First-principles data

wurtzite GaN, nearest-neighbor Fe<sub>Ga</sub>–Zn<sub>Ga</sub> pair, charge -1, spin 5/2, about Cs symmetry, nucleus: Ga with 4 N at 1.94 to 1.95 Å, 3.19 Å from the atom with the most spin, mean of 2 alike, the lower in isotropic coupling's size of 2 such | DD-PBE0 on HSE06 geometries | ⁶⁹Ga quadrupolar coupling constant C<sub>Q</sub> -1.85 MHz | N↑ − N↓ in the atom's Voronoi cell 0.009 electrons